DFT results

Calculations on NiO (space group Fm$\bar{3}$m) with PBEsol yield a TO phonon at Γ of 357 cm⁻¹. In the lab, it shows a zone-centre TO phonon of 400 cm⁻¹ (298 K, green NiO, infrared).
With RPBE, we obtain for orthorhombic PdSe$_2$ (space group Pbca) (remark: it relaxed far from the starting structure; the highest polar mode's) a TO phonon at Γ of 237 cm⁻¹.
With r2SCAN+rVV10, we obtain for K$_3$GdF$_6$ (space group P2$_1$/c) (remark: the highest polar mode's) a TO phonon at Γ of 384 cm⁻¹.
With PBE+D3, we obtain for TbPO4 (space group I41/amd) (remark: the highest polar mode's) a TO phonon at Γ of 1024 cm⁻¹.
Calculations on rock-salt SrS with PBE0 yield a TO phonon at Γ of 181 cm⁻¹. In experiments on it, the zone-centre TO phonon is 185 cm⁻¹.
Calculations on c-BAs with optB86b-vdW yield a TO phonon at Γ of 681 cm⁻¹. Experiment gives it a zone-centre TO phonon of 695 cm⁻¹ (zinc blende, Raman scattering).
With SCAN, we obtain for diamond (C) a TO phonon at Γ of 1343 cm⁻¹ and a LO phonon at Γ of 1343 cm⁻¹. As measured, it has a zone-centre TO phonon of 1331 cm⁻¹ (diamond, degenerate with LO, Raman) and a zone-centre LO phonon of 1330 cm⁻¹ (diamond).
With LAK, we obtain for zinc-blende CuBr a TO phonon at Γ of 116 cm⁻¹. In the lab, it shows a zone-centre TO phonon of 125 cm⁻¹ (zincblende).